Calculated properties

* Au2InSb(100) surface (Pmmn), 4.3 Å slab: DFT-r2SCAN (remark: doubtful: it includes the strain energy of another functional's geometry) surface energy 0.62 J/m²
* Ti3Ge2(100) surface (P4/mbm), 13.5 Å slab: MACE-MPA-0 (machine-learned potential) surface energy 2.17 J/m²
* Cu2Ag3Co(100) surface (C2/m), 12.3 Å slab: DFT-HSE06 computed band gap 0.00 eV
* Ti4NbAl5 (Cm), neutral Nb interstitial, 30-atom cell, from the pure elements: r²SCAN+D3(BJ)-ATM (remark: doubtful: a label or description may not fit the structure that was computed) defect formation energy 2.44 eV
* ZnHgSeTe (Pm), neutral Te vacancy (next to 3 Hg and 1 Zn), supercell of 24 atoms: TPSSh computed widest gap near the Fermi level 0.966 eV, computed gap between filled and empty levels 0.966 eV
* Ru3Cu2O8 (C2/m): DFT-PBEsol (remark: doubtful) bulk modulus 153 GPa
* rutile SnO2 (P42/mnm), Na substituting for Sn, 12.5% Na: DFT-r2SCAN (remark: doubtful) lattice constant c 3.249 Å, change in volume per atom 3.012 %
* AlCdCuS3(010) surface (Cm), 7.6 Å slab: r²SCAN+D3(BJ)-ATM computed band gap 1.80 eV
* Bi2Ca2TeSe3Br2 (Cm): DFT-PBEsol energy of formation -1.16 eV per atom
* InAlZn2Rh2Ir2 (P-42m): MACE-MPA-0 (machine-learned potential) energy of formation -0.45 eV per atom
* SnIn2AgAu2 (P-4m2), neutral In antisite on the Ag site, 24-atom supercell, elemental reference states: DFT-r2SCAN (remark: doubtful) defect formation energy -0.89 eV
* Ni2MgCa2 (P4/mbm), neutral Mg vacancy, supercell of 30 atoms: HSE03 density of states within about 0.4 eV of the Fermi level 0.491 states/eV per atom
* MoWTa3(110) surface (C2/m), 8.6 Å slab: r²SCAN+SOC density of states within about 0.2 eV of the Fermi level 0.826 states/eV per atom
* WS2O (P4/mmm): DFT-PBEsol elastic Debye temperature 415.6 K
* Sn3Sb4 (P-43m): DFT-r2SCAN lattice constant a 6.263 Å
* AlNa3As2 (Ibam), neutral As vacancy, 48-atom supercell, elemental reference states: DFT-HSE06 defect formation energy 3.07 eV
* MgCaO6 (C2): DFT-r2SCAN volume 10.6 Å³ per atom
* Ni3Sc2Y(110) surface (P4/mmm), 4.5 Å slab: DFT-PBEsol computed band gap 0.00 eV
* chalcopyrite silver indium sulfide (I-42d), substitutional Cu impurity at the Ag site, 1 of 8 replaced: PET-OMAD-S (machine-learned potential) substitution energy -0.20 eV
* WMo3Si4Ge4 (Immm): DFT-r2SCAN volume 14.2 Å³ per atom
* Sn6Co4Ca (I-42m): BLYP density of states within about 0.4 eV of the Fermi level 0.482 states/eV per atom
* Nb2Ta(001) surface (I4/mmm), 4.9 Å slab: DFT-PBEsol surface energy 2.50 J/m²
* barium hafnium sulfide (Cmmm), substitutional I impurity at the S site (6-fold site), 1 of 18 replaced: DFT-r2SCAN lattice constant a 7.070 Å, lattice constant b 14.83 Å, lattice constant c 4.951 Å, mean distance from the doped site to its 2 nearest neighbours 3.057 Å, change in volume per atom 3.261 %
* Ni3PdPtFe5(010) surface (Amm2), 5.4 Å slab: BLYP computed band gap 0.00 eV
* silver indium selenide(11-20) surface (P3m1), 4.3 Å slab: PET-OMat-S (machine-learned potential) surface energy 0.13 J/m²
* PbCl2, (001) film, about 9 Å thick: r²SCAN+rVV10 ionization potential 7.04 eV
* Sr2ZnO3 (C2/c), Al substituting for Zn, 1 in 4: DFT-PBEsol substitution energy -1.84 eV
* Bi2AuCa (I4/mmm): DFT-PBEsol bulk modulus 56 GPa
* silver tricyanomethanide (Ima2), substitutional Pd impurity at the Ag site, 1 of 4 replaced: LC-ωPBE (remark: doubtful) computed widest gap near the Fermi level 7.982 eV
* Ir3MnLa2P4 (P-4m2), neutral P vacancy (site 1 of 3), supercell of 30 atoms: PBEsol+DMFT largest lasting moment of a d shell in the paramagnet 2.744 μB, largest instantaneous moment of a d shell 3.108 μB
* MgCa2O3(001) surface (Immm), 14.6 Å slab: SevenNet-l3i5+D3(BJ) (machine-learned potential) surface energy 1.73 J/m²
* Au6Ag2Zn3 (C2/m), (100) surface, 13.9 Å film: DFT-r2SCAN surface energy 1.03 J/m²